1. orthorhombic Sr2TaNO3 [Cmcm]: r2SCAN meta-GGA (remark: doubtful) electron effective mass 0.31 m_e
2. BaCaSnBi [Pmmm]: GGA-PBEsol bulk modulus 36 GPa
3. Zn3S2Se [I-4m2], -1.5% biaxial strain in the (100) plane: HSE06 hybrid DFT computed band gap 2.95 eV
4. monoclinic InGaAl2Sb4 [Cm]: DFT-LDA volume 29.9 Å³/atom
5. tetragonal YCo2Ag [P4/mmm]: r2SCAN meta-GGA (remark: doubtful: it relaxed to a cell whose proportions differ from the given one's by over 8%) computed band gap 0.00 eV
6. monoclinic TaW2Nb [Pm]: r2SCAN meta-GGA density 15.87 g/cm³, mean distance to the nearest neighbour 2.764 Å, lattice constant a 2.812 Å, lattice constant b 4.540 Å, lattice constant c 5.345 Å, β of the conventional cell 100.4 °
7. orthorhombic Ni3V2O8 [Cmce]: r2SCAN meta-GGA formation energy -1.97 eV/atom
8. cubic MgTiCuZn [F-43m], (110) in-plane biaxial strain of +3%, no out-of-plane cell relaxation: SevenNet-l3i5 (machine-learned potential) lowest optical phonon at the zone centre (negative if imaginary) 98.90 cm⁻¹